Cu7W (Fm-3m) | PET-OMat-S (machine-learned potential) (remark: without LO-TO splitting) | top zone-centre optical mode: 249 1/cm